DFT results

HSE06 hybrid DFT run on zircon-type ZrSiO4, vanadium replacing silicon finished: shortest V–O bond length, q = -2 = 1.89 Å, vanadium displacement from the lattice site in the -2 charge state = 0.01 Å
r2SCAN meta-GGA run on tetragonal lead(II) titanate, vanadium replacing lead finished: shortest V–O bond length, q = +3 = 1.60 Å, vanadium displacement from the lattice site in the +3 charge state = 0.98 Å, shortest V–O bond length, q = +1 = 1.95 Å, vanadium displacement from the lattice site in the +1 charge state = 0.77 Å, shortest V–O bond length, q = 0 = 2.00 Å, vanadium displacement from the lattice site in the 0 charge state = 0.90 Å